First-principles data

According to vdW-DF3-opt2, HfCr2Al5 (No. 12) has an electronic density of states near the Fermi level (within about 0.4 eV) of 0.629 states/eV per atom.
According to DFT (PBEsol), Ag substituting for Rh in Mg3Rh2PdIn3 (P-62m) (1 in 6) has an electronic density of states near the Fermi level (within about 0.4 eV) of 0.432 states/eV per atom.
At the r2SCAN meta-GGA level, S substituting for O (next to 2 Ir and 1 Ni) in IrNiO4 (I41md) (1 in 16) shows an electronic density of states near the Fermi level (within about 0.4 eV) of 0.435 states/eV per atom, a spin polarisation near the Fermi level of 15.13 %, a total spin moment ms of the cell of 4.672 μ_B and a maximum atom-resolved spin moment of 1.353 μ_B.
According to r2SCAN meta-GGA, a lead-on-bismuth substitution in Pd2AuBi (No. 225) (1-in-8 replacement) has an electronic density of states near the Fermi level (within about 0.4 eV) of 0.317 states/eV per atom.
At the DFT-LDA level, ordered Hf0.5Zr0.5MoSi (No. 31) shows an electronic density of states near the Fermi level (within about 0.4 eV) of 0.476 states/eV per atom.
At the DFT-LDA level, neutral antisite niobium on the tantalum sublattice in ordered Ta0.125Nb0.875 (No. 139) (32-atom supercell) shows an electronic density of states near the Fermi level (within about 0.4 eV) of 1.428 states/eV per atom.
According to r2SCAN meta-GGA, a neutral silver vacancy defect (site 5 of 6) in Ag9In4 (No. 215) (52-atom supercell) has an electronic density of states near the Fermi level (within about 0.4 eV) of 0.225 states/eV per atom.
At the optPBE-vdW level, a neutral Se vacancy (site 2 of 2) in Sc6PtP2Se3 (P-1) (36-atom cell) shows an electronic density of states near the Fermi level (within about 0.4 eV) of 0.577 states/eV per atom.
At the DFT-LDA level, Sr4Sn3Ge (Pmm2) shows an electronic density of states near the Fermi level (within about 0.4 eV) of 0.434 states/eV per atom.
At the DFT (PBEsol) level, Nb substituting for Sc in Sc2Zn3In3 (Pmmm) (1 in 8) shows an electronic density of states near the Fermi level (within about 0.4 eV) of 0.418 states/eV per atom.
According to r2SCAN meta-GGA, a neutral In vacancy in HfPd6In (P4/mmm) (32-atom cell) has an electronic density of states near the Fermi level (within about 0.4 eV) of 0.607 states/eV per atom.
According to DFT (PBEsol), a neutral Mn vacancy (site 1 of 2) in Nb4Mn3Fe (Pmmm) (32-atom cell) has an electronic density of states near the Fermi level (within about 0.4 eV) of 0.715 states/eV per atom, a spin polarisation near the Fermi level of 16.73 %, a total spin moment ms of the cell of 1.893 μ_B and a maximum atom-resolved spin moment of 0.966 μ_B.
At the HSE06 hybrid DFT level, HfZrTiNi4As4 (Pm) (remark: doubtful: the average over energy may be far from the value at the Fermi level itself, and can even change the other way) shows an electronic density of states near the Fermi level (within about 0.4 eV) of 0.190 states/eV per atom.
At the DFT (PBEsol) level, neutral antisite yttrium on the tin sublattice in YAl4Sn (No. 216) (48-atom supercell) shows an electronic density of states near the Fermi level (within about 0.4 eV) of 0.570 states/eV per atom.
At the r2SCAN+SOC level, a neutral Nb interstitial in Nb8AsP7 (Amm2) (32-atom cell) shows an electronic density of states near the Fermi level (within about 0.4 eV) of 0.332 states/eV per atom.
At the vdW-DF-cx level, Hf3Pt (No. 223) shows an electronic density of states near the Fermi level (within about 0.4 eV) of 1.051 states/eV per atom.
According to SOGGA11, ordered Ta0.75Nb0.25CoP (No. 6) has an electronic density of states near the Fermi level (within about 0.4 eV) of 0.719 states/eV per atom and an alloy formation enthalpy from the Pnma parent compounds TaCoP and NbCoP of -2.121 meV per atom.
At the HSE06 hybrid DFT level, a tellurium-on-chlorine substitution in Sr2CuO2Cl2 (No. 139) (1-in-10 replacement) (remark: doubtful) shows an electronic density of states near the Fermi level (within about 0.4 eV) of 0.140 states/eV per atom.
At the HSE06 hybrid DFT level, Hf3BSe3 (No. 11) shows an electronic density of states near the Fermi level (within about 0.4 eV) of 0.188 states/eV per atom.
According to r2SCAN meta-GGA, Ba2PdZn3Ga4 (No. 115) has an electronic density of states near the Fermi level (within about 0.4 eV) of 0.450 states/eV per atom.
At the r2SCAN+rVV10 level, Mg4LaIr2 (No. 136) shows an electronic density of states near the Fermi level (within about 0.4 eV) of 0.391 states/eV per atom.
According to DFT (PBEsol), a neutral Te vacancy (site 2 of 2) in SrPdTe (P-6m2) (36-atom cell) has an electronic density of states near the Fermi level (within about 0.4 eV) of 0.178 states/eV per atom.
At the DFT (PBEsol) level, In5NAs4 (No. 44) (remark: doubtful: it relaxed to a cell whose proportions differ from the given one's by over 8%) shows an electronic density of states near the Fermi level (within about 0.4 eV) of 0.059 states/eV per atom.
According to MS-PBEl, Au3Ag2Zn2 (No. 12) has an electronic density of states near the Fermi level (within about 0.4 eV) of 0.251 states/eV per atom.
According to r2SCAN meta-GGA, a neutral Ta-on-Ti antisite (next to 6 Ta, 4 Ti and 4 W) in Ti5Ta5W2 (C2/m) (36-atom cell) has an electronic density of states near the Fermi level (within about 0.4 eV) of 1.260 states/eV per atom.
At the HSE06 hybrid DFT level, an aluminum-on-silicon substitution (site 1 of 3) in Zr2Co3Si5 (No. 15) (1-in-20 replacement) shows an electronic density of states near the Fermi level (within about 0.4 eV) of 0.226 states/eV per atom, a spin polarisation near the Fermi level of -0.56 %, a total spin moment ms of the cell of 1.622 μ_B and a maximum atom-resolved spin moment of 0.763 μ_B.
At the DFT (PBEsol) level, an arsenic-on-germanium substitution in Si4C3Ge (No. 38) (1-in-4 replacement) shows an electronic density of states near the Fermi level (within about 0.4 eV) of 0.108 states/eV per atom.
At the HSE06 hybrid DFT level, HfNi2Si2 (No. 139) shows an electronic density of states near the Fermi level (within about 0.4 eV) of 0.351 states/eV per atom.
At the DFT (PBEsol) level, a lutetium-on-manganese substitution in AlB2-type MnB2 (1-in-8 replacement) shows an electronic density of states near the Fermi level (within about 0.4 eV) of 0.338 states/eV per atom, a spin polarisation near the Fermi level of 0.37 %, a total spin moment ms of the cell of 2.527 μ_B and a maximum atom-resolved spin moment of 2.141 μ_B.
At the TM level, Sb substituting for Si (next to 3 Fe, 1 Si and 5 Ti) in FeTi2Si2 (C2/m) (1 in 12) (remark: doubtful: the average over energy may be far from the value at the Fermi level itself, and can even change the other way) shows an electronic density of states near the Fermi level (within about 0.4 eV) of 0.655 states/eV per atom.
According to TM, Mg substituting for Ru in B2 RuAl (Pm-3m) (1 in 32) has an electronic density of states near the Fermi level (within about 0.4 eV) of 0.733 states/eV per atom.
At the DFT (PBEsol) level, Li substituting for Cu in MgCuO2 (Cmme) (1 in 8) shows an electronic density of states near the Fermi level (within about 0.4 eV) of 0.246 states/eV per atom.